{"formula": "SrNiAuZn2", "sg": "Cmcm", "xc": "HSE", "remark": "doubtful", "formation energy referenced to the I4/mmm phases of SrAu2Zn2 and SrNi2Zn2 [meV atom⁻¹]": -13.97}